Calculated properties

DFT-LDA run on InGaPAs (P2), neutral P vacancy (site 1 of 2), 24-atom cell, from the pure elements (remark: doubtful: it includes the strain energy of another functional's geometry) finished: formation enthalpy = 2.65 eV
r²SCAN run on SnPt5 (Cmmm, orthorhombic), neutral missing platinum atom (site 1 of 3), 36-atom supercell, Sn-rich conditions finished: formation enthalpy = -0.34 eV
PET-OMat-S (machine-learned potential) run on Co3MoW2 (Pmm2, orthorhombic), neutral molybdenum on the tungsten site (next to 9 Co, 1 Mo and 2 W), 36-atom cell, μi = μi(pure element) finished: formation enthalpy = 0.01 eV
MACE-MPA-0 (machine-learned potential) run on InZnAu4Sr (I-4m2, tetragonal), neutral missing indium atom, 28-atom cell, μi = μi(pure element) finished: formation enthalpy = 0.89 eV
r²SCAN run on Sc6N5 (C2/m, monoclinic), neutral missing nitrogen atom (site 1 of 3), 33-atom supercell, Sc-rich conditions finished: formation enthalpy = 0.38 eV
GGA-PBEsol run on AgRh3Ba8 (R-3m, rhombohedral), neutral missing rhodium atom, 24-atom cell, μi = μi(pure element) finished: formation enthalpy = 0.10 eV
HSE run on AlGd3O6 (Cmc21, orthorhombic), neutral missing aluminum atom, 40-atom cell, μi = μi(pure element) (remark: doubtful: it includes the strain energy of another functional's geometry) finished: formation enthalpy = 12.90 eV
GGA-PBEsol run on BaSr2CaSe4 (P2/m), neutral Se vacancy (next to 2 Ba, 1 Ca and 3 Sr), 32-atom cell, from the pure elements finished: formation enthalpy = 4.45 eV
r²SCAN run on SnAl4Au3Y2 (P-4m2, tetragonal), neutral missing aluminum atom (site 1 of 3), 40-atom cell, μi = μi(pure element) finished: formation enthalpy = 2.31 eV
r²SCAN run on In3Ga5Sb8 (P3m1), neutral Sb vacancy (site 8 of 8), 48-atom cell, from the pure elements (remark: doubtful) finished: formation enthalpy = 2.07 eV
SevenNet-l3i5 (machine-learned potential) run on CdMg2O3 (Cc, monoclinic), neutral interstitial hydrogen, 36-atom cell, μi = μi(pure element) finished: formation enthalpy = 0.37 eV
LAK run on TiK2S3 (C2/c, monoclinic), neutral missing sulfur atom (3-fold site), 24-atom cell, μi = μi(pure element) (remark: doubtful: it includes the strain energy of another functional's geometry) finished: formation enthalpy = 3.46 eV
GGA-PBEsol run on SnZn3Sr2Ge4 (P-4m2, tetragonal), neutral strontium on the zinc site (4-fold site), 30-atom cell, μi = μi(pure element) finished: formation enthalpy = 0.13 eV
r2SCAN+rVV10 run on Co12MoNb2Ta (I4mm, tetragonal), neutral molybdenum on the niobium site (site 1 of 2), 32-atom cell, μi = μi(pure element) finished: formation enthalpy = 0.75 eV
r²SCAN run on PdCs2SeTe (Imm2, orthorhombic), neutral cesium self-interstitial, 35-atom cell, μi = μi(pure element) finished: formation enthalpy = 1.22 eV
HSE run on Cu7CaO12 (Im-3, cubic), neutral interstitial carbon, 40-atom cell, μi = μi(pure element) (remark: doubtful: it includes the strain energy of another functional's geometry) finished: formation enthalpy = -2.58 eV
WC run on Cd2Hg2Se3Te (P1), neutral Se vacancy (site 3 of 3), 32-atom cell, from the pure elements (remark: doubtful: it includes the strain energy of another functional's geometry) finished: formation enthalpy = 2.77 eV
rVV10 run on CoI3 (C2/m, monoclinic), neutral missing cobalt atom, 32-atom supercell, I-rich conditions (remark: doubtful: the reference from which the result counts may be unsound) finished: formation enthalpy = -0.50 eV
r2SCAN+SOC run on Mg4Rh5Zn (P4/mmm), neutral Zn vacancy, 40-atom cell, from the pure elements (remark: doubtful: it includes the strain energy of another functional's geometry) finished: formation enthalpy = 3.09 eV
GGA-PBEsol run on Al4NiRu3 (I4/mmm, tetragonal), neutral missing aluminum atom, 32-atom cell, μi = μi(pure element) finished: formation enthalpy = 4.23 eV
r²SCAN run on CrPt5P (P4/mmm), neutral Pt vacancy (11-fold site), 28-atom cell, from the pure elements finished: formation enthalpy = 1.13 eV
r2SCAN+rVV10 run on Pd4Ni (R-3m), neutral Ni-on-Pd antisite (next to 3 Ni and 9 Pd), 35-atom cell, Pd-rich (remark: doubtful: it includes the strain energy of another functional's geometry) finished: formation enthalpy = 0.37 eV
GGA-PBEsol run on Pt9Pd2Sb (P4/mmm), neutral Pd-on-Pt antisite (site 4 of 4), 24-atom cell, from the pure elements finished: formation enthalpy = -0.24 eV
PET-MAD-S 1.6 (machine-learned potential) run on Sn3Ge3Si (Imm2, orthorhombic), neutral missing tin atom (site 2 of 6), 28-atom cell, μi = μi(pure element) (remark: doubtful: a label or description may not fit the structure that was computed) finished: formation enthalpy = 1.93 eV